DFT results

[PBE] ordered Mg0.2Zn0.8Te (space group R3m): lattice constant a = 4.411 Å, lattice parameter c = 54.24 Å, ρ_calc = 5.034 g/cm3, mean distance to the closest neighbouring atom = 2.687 Å, shortest interatomic distance d_min = 2.674 Å